Task: estimate the HSE06-D3(BJ)//r²SCAN+rVV10 result for the etch step HBr(g) → Br (on 1 Hf) + H (on 1 O) (HBr splitting its H-Br bond, starting over Hf and O) on fluorinated monoclinic HfO2(001), with 7.6 bridging F per nm² (1.06 nm² slab cell) (remark: not checked against measurements; the surface is metastable, as it has a lower form).
Answer: binding energy of the reactant on the surface before reaction (negative if bound) -0.60 eV and reaction energy ΔEr from the isolated reactants to the product -1.51 eV

Task: estimate the HSE06-D3(BJ)//r²SCAN+rVV10 result for the reaction N-H* + AlMe3 → N-AlMe2* + CH4 (first ligand exchange) on β-Si3N4(0001) terminated with 6.0 NH2 and 6.0 NH groups per nm² (in-plane supercell area 1.50 nm²) (remark: not checked against measurements).
Answer: pre-reaction adsorption energy, negative when bound -1.57 eV, reaction energy from separated reactants to separated products -1.40 eV, overall reaction energy at the best site found, separated reactants to separated products -1.84 eV, energy of the adsorbed products relative to the separated reactants, before desorption -1.55 eV and energy required to desorb the gaseous product 0.16 eV

Q: What does HSE06-D3(BJ)//r²SCAN+rVV10 with a ωB97M-V cluster correction give for the etch step (*Si)2(*SiH)SiH + HCl(g) → (*Si)2SiHCl + *SiH2 (HCl breaking the Si-Si dimer bond; biaxially strained by -2%) on Si(100)-(2×1):H with one H per dimer atom (A_cell = 1.14 nm²) (remark: not checked against measurements)?
A: The initial-state adsorption energy Ead (negative for binding) is -0.15 eV and the energy of the product state with respect to the non-interacting reactants is -0.97 eV.

Q: What does rev-vdW-DF2//r²SCAN+rVV10 give for the reaction O-Hf(NMe2)3* + H2O → O-Hf(NMe2)2(OH)* + HNMe2 (co-reactant's ligand exchange; following O-H* + Hf(NMe2)4 → O-Hf(NMe2)3* + HNMe2; the grafted Hf is bonded to one O and one OH of the surface) on amorphous InGaZnO4 with 6.9 OH per nm² (1.16 nm² cell) (remark: not checked against measurements; one patch of a glass that a learned potential made)?
A: The pre-reaction adsorption energy, negative when bound is -1.07 eV and the overall reaction energy at the best site found, separated reactants to separated products is -1.03 eV.

Q: What does rev-vdW-DF2//r²SCAN+rVV10 give for the reaction SiH3Cl(g) → SiH2Cl* + H* (dissociative adsorption) at neighbouring atoms of two dimers in one row (bare Ge and bare Ge) on bare Si(001)-2×1 surface (in-plane supercell area 2.36 nm²) (remark: not checked against measurements)?
A: The pre-reaction adsorption energy, negative when bound is -0.36 eV.

Q: What does HSE06-D3(BJ)//r²SCAN+rVV10 with a ωB97M-V cluster correction give for the reaction N-H* + AlMe3 → N-AlMe2* + CH4 (first ligand exchange) on α-cristobalite SiO2(101) surface with 4.9 NH2/nm² (A_cell = 1.63 nm²) (remark: not checked against measurements; the surface is metastable, as it has a lower form)?
A: The reactant Ead (negative for exothermic adsorption) is -1.55 eV, the reaction energy from separated reactants to separated products is -1.53 eV, the reaction energy ΔEr before product desorption, referenced to the separated reactants is -1.74 eV and the ΔE_des (gaseous product) is 0.21 eV.

Task: estimate the RPBE//r²SCAN+rVV10 result for the ligand transfer F* + Si(CH3)4 → CH3* + SiF(CH3)3, which hands CH3 to a top Al atom (originally bonded to 2 O and 2 F) on non-crystalline Al2O3 with 7.2 F atoms per square nanometre (1.11 nm² slab cell) (remark: not checked against measurements; one patch of a glass that a learned potential made; the surface is metastable, as it has a lower form).
Answer: binding energy of the reactant on the surface before reaction (negative if bound) 0.45 eV, ΔE from separated reactants to adsorbed products, prior to desorption 0.66 eV and ΔE (separated reactants → separated products, most stable surface structure found) 0.26 eV

Q: What does r²SCAN+rVV10 give for the reaction SiH3(g) + H* → SiH4(g) (abstraction by a radical) at a surface C atom on H-terminated 4H-SiC(000-1) (A_cell = 0.98 nm²) (remark: not checked against measurements)?
A: The reactant Ead (negative for exothermic adsorption) is -0.17 eV, the reaction energy from separated reactants to separated products is 0.39 eV, the reaction energy ΔEr before product desorption, referenced to the separated reactants is 0.25 eV and the ΔE_des (gaseous product) is 0.15 eV.